KLi2Au3P2 [R-3m] | HSE06 (remark: doubtful) | calculated band gap 0.23 eV
Sr3SeTe2 [P-3m1] | evGW@r2SCAN | calculated band gap 3.19 eV